r2SCAN-D4/SMD//B3LYP-D4 predicts that the aqueous etch step in which H3PO4 breaks the Si-N bond of Si(NH2)2-NH in silicon nitride modeled as the ring cluster Si(NH2)2NH(SiH2NH) (3 further explicit waters, etchant at 1 mol/L, associative path) (remark: this method missed its lab check; the change with temperature is unreliable; ωB97M-V's Si-N barriers are far below those from measured etch rates) has a per-bond log10 TST rate (rate in s⁻¹) for 1 M etchant at T = 80 °C of 10.5 and a per-bond log10 TST rate (rate in s⁻¹) for 1 M etchant at T = 160 °C of 9.1. CCSD(T)//ωB97X-D3(BJ) gives the gas-phase dissociative electron attachment e⁻ + SiCl2(OH) → SiCl(OH) + Cl⁻ (remark: not checked against measurements) a reaction threshold energy from thermochemistry at 0 K of -0.87 eV. r2SCAN-D4//ωB97X-D3(BJ) gives gaseous CHF2CF2CH2F (name: 1,1,2,2,3-pentafluoropropane) an AIE of 10.80 eV. ωB97M-V//ωB97X-D3(BJ) gives gaseous MoCp2Br (name: bromobis(cyclopentadienyl)molybdenum) (remark: a ground state's spin is unsure; spin-contaminated) an E(cation//cation) − E(cation//neutral) of -0.13 eV. r2SCAN + T-matrix and Boltzmann transport predicts that a F(i) center in c-BN (charge +1, no free-carrier scattering, 1e20 defects/cm³) (remark: this method missed its lab check on dopants that give free carriers; the defect's scattering is probably a little low) has a lattice thermal conductivity κ_L at 300 K for a boundary mean free path of 20 nm of 57.8 W/mK, a lattice thermal conductivity κ_L at 300 K for a boundary mean free path of 100 nm of 148 W/mK and a lattice thermal conductivity κ_L at 300 K for a boundary mean free path of 1000 nm of 286 W/mK. rev-vdW-DF2 predicts that Ru(CH3C(O)CHC(CH2)O)(acac)(CO)2 adsorbed on Ru(0001) precovered with 15.7 Si per nm² (1.59 nm² cell, acac: acetylacetonate) (remark: an adsorbed state may be short-lived; the search may have missed a lower arrangement of the layer) has a maximum Ru–C bond distance in the adsorbate of 1.90 Å. DFT (PBEsol) predicts that t-Hf0.5Zr0.5O2:Mg (P42/nmc) with 6.25% Mg on the cation sublattice and 3.12% charge-compensating V_O on the O sublattice (clamped to the polar phase's (111) plane at +2% biaxial strain, in its own lowest orientation, one quasi-random Hf15Zr15Mg2O62 cell) (remark: not checked against measurements; the tetragonal cell is distorted, and is tetragonal only on average) has a mean optical dielectric constant of 5.17. harmonic transition-state theory on RPBE//rev-vdW-DF2 gives H atom transfer from adsorbed NH2 to the Si-terminated NiSi2(111) surface, leaving NH* a log10(k_f/s⁻¹) at 200 °C of -5.3, a log10(k_f/s⁻¹) at 300 °C of -2.3, a log10(k_f/s⁻¹) at 400 °C of -0.1 and a log10(k_rev/s⁻¹) at 300 °C, per site at unit coverages of 6.9.